We ran mBEEF on Hf₄BN₃ (space group Pm3̄m, No. 221) and found that its mean atomic volume is 11.8 Å^3/atom.